Simulation summary

When 2H-tantalum disulfide [P63/mmc] is calculated with r2SCAN+rVV10 (remark: the magnetic order is undecided), the largest local moment is 0.30 μB, the volume magnetization μ_0M is 0.14 T, the absolute spin polarisation at the Fermi level is 52 % and the ferromagnetic stabilization energy relative to the lowest competing magnetic order is 1.1 meV per magnetic atom.

We ran r2SCAN+U+rVV10 on Mn4AsCl5 [P-1] and found that its largest local moment is 4.35 μB and its ferromagnetic stabilization energy relative to the lowest competing magnetic order is -88 meV per magnetic atom.